Computed values

compound; space group; case; functional; remark; result
trigonal EuZn₂Sb₂; P3̄m1, #164; pressurized to 6 GPa; r²SCAN; doubtful; "near-Fermi-level density of states (DOS, window half-width ≈ 0.2 eV) 0.224 states/eV per atom; degree of spin polarisation around E_F 78.47 %"
cubic W₄GeC₃; P4̄3m, #215; -; PBE; -; near-Fermi-level density of states (DOS, window half-width ≈ 0.2 eV) 0.462 states/eV per atom